Computed values

Crystal & Case & Functional & Remark & E(-1/-2) − E$_V$ in terms of the 4H-SiC valence band edge [eV] \\
\hline
C_i defect near the interface of nitrided SiO$_2$ on the (11$\bar{2}$0) face of 4H-SiC & 0.9 Å into the 4H-SiC from interface 2, bonded to 1 O at charge +2, bonded to 1 N + 3 Si at charge -2 & HISS & one site in one model; includes a wider rearrangement of the stack; the same calculation in HSE06 missed its lab check & 3.64 \\